trigonal AlIn2N3 (space group P-3m1, trigonal) by DFT (PBE) => ρ 7.215 g/cm³, average distance from each atom to its closest neighbor 2.221 Å, lattice parameter a 3.176 Å, lattice parameter c 7.867 Å, average distance from the In site to its 6 nearest neighbors 2.316 Å
trigonal MgGeN2 (space group P3m1, trigonal), -1.5% uniaxial strain parallel to [0001] by DFT (PBEsol) (remark: without LO-TO splitting) => top zone-centre optical mode 821 cm^-1
InGaSe2 (space group I222) by PET-OMAD-S (machine-learned potential) => formation energy from the elements -0.4 eV atom⁻¹
tetragonal InHF2 (space group P4/mmm, tetragonal), +3% isotropic strain within the (001) plane by DFT-LDA => calculated minimum direct energy gap 1.375 eV